First-principles data

The (101) surface of Mg2NbPd3 in P4/mmm (14.1 Å film) was studied in r2SCAN meta-GGA, where its work function equals 3.88 eV.